Computed values

According to r2SCAN+rVV10//rev-vdW-DF2, the AlH(CH3)2* → AlH(CH3)* + CH3* step on Al-terminated RuAl(100) already holding 11.2 CO* per nm² (lateral cell area: 1.07 nm²) (remark: the same calculation in rev-vdW-DF2 missed its lab check on clean surfaces' barriers; the layer rearranges into a higher form than its reference, and a lower one may exist; the barrier may be too low, as DFT didn't follow the whole path; it binds differently on the clean surface) has a ΔE_TS relative to the clean surface (gas-phase reference for both) of 2.72 eV.
At the HSE06 level, Al on Hf's site next to Y on Zr's site in HfZrO4 (space group Pc) (polar orthorhombic phase, Hf and Zr in alternate (001) planes, charge -1, spin 1/2, about C1 symmetry, nucleus: Hf with 7 O at 2.02 to 2.37 Å, 2.37 Å from the atom with the most spin) (remark: this charge is never the stable one; the isotropic part lacks core polarization) shows a Hf-177 isotropic HFCC of -12.2 MHz and a ¹⁷⁷Hf dipolar HFC A_dip (A∥ = A_iso + 2A_dip) of -0.36 MHz.